We ran r2SCAN with HSE06's shift on HfO₂-ZrO₂-MgO glass (24 mol% ZrO₂ and 12 mol% MgO, balance HfO₂) (remark: a learned potential made the glass) and found that its calculated Tauc gap is 5.33 eV and its n (λ = 633 nm) is 2.095.

When amorphous Ge50S30Se20 is calculated with r2SCAN with HSE06's shift (remark: a learned potential made the glass), the n (λ = 1550 nm) is 3.241.

When Si–H glass (70 at.% Si and 30 at.% H, 1.919 g/cc) is calculated with r2SCAN (remark: a learned potential made the glass), the low-frequency dielectric constant is 10.8.

When Na₂O/ZrO₂-doped SiO₂ glass (11.7 mol% Na₂O and 7.8 mol% ZrO₂) is calculated with r2SCAN (remark: a learned potential made the glass), the low-frequency dielectric constant is 5.70.

We ran r2SCAN on Si₀.₈₉Ta₀.₁₁O₂.₀₅₅ glass (remark: a learned potential made the glass) and found that its calculated band gap E_g including band-tail states is 4.74 eV.

We ran r2SCAN on amorphous Co74Zr14Fe12 (remark: a learned potential made the glass) and found that its ρ is 8.342 g/cm³, its average coordination number Z is 12.5, its bond length (mean) is 2.618 Å and its formation energy E_f is -0.0155 eV atom⁻¹.

We ran r2SCAN+rVV10 on amorphous Si41Hf40Zr19 oxynitride with 46% N (remark: a learned potential made the glass) and found that its ρ is 6.386 g/cm³, its Young's modulus (Y) is 144 GPa, its mean coordination of the cations is 5.13, its bond length (mean) is 2.004 Å and its formation energy E_f is -2.44 eV atom⁻¹.

We ran r2SCAN+rVV10 on SiO₂-B₂O₃-GeO₂ glass (22.7 mol% B₂O₃ and 7.4 mol% GeO₂, balance SiO₂) (remark: a learned potential made the glass) and found that its ρ is 2.141 g/cm³, its Young's modulus (Y) is 41.1 GPa, its mean coordination of the cations is 3.63, its bond length (mean) is 1.550 Å and its formation energy E_f is -2.74 eV atom⁻¹.

When As₂₄Ga₆S₂₃.₈Te₄₆.₂ glass is calculated with r2SCAN+D3 (remark: a learned potential made the glass), the calculated bandgap energy with band tails omitted is 1.14 eV.

When Ge₄₈S₁₃Sb₁₈Te₂₁ glass is calculated with r2SCAN+rVV10 (remark: a learned potential made the glass), the ρ is 5.147 g/cm³, the Young's modulus (Y) is 35.4 GPa, the average coordination number Z is 3.19, the bond length (mean) is 2.587 Å and the formation energy E_f is 0.0444 eV atom⁻¹.

When As₁₄Ge₁₂Si₂₆Te₄₈ glass is calculated with r2SCAN (remark: a learned potential made the glass), the low-frequency dielectric constant is 14.5.

When La₂O₃-BaO-HfO₂ glass (26.8 mol% BaO and 15.7 mol% HfO₂, balance La₂O₃) is calculated with r2SCAN (remark: a learned potential made the glass), the low-frequency dielectric constant is 24.1.